Compound, Case, Theory, Remark, ⁷¹Ga quadrupolar coupling constant C_Q [MHz]
InGaZnO4 in a low-density amorphous state at 4.75 g/cm³, "Ga atom (bonded to 4 O at 1.80 to 1.89 Å) (the lower in coupling of 2 such), non-defective cell, melt-quench realization 8", HSE06 on r2SCAN geometries, such values missed their lab check; a learned potential made the glass, 20.1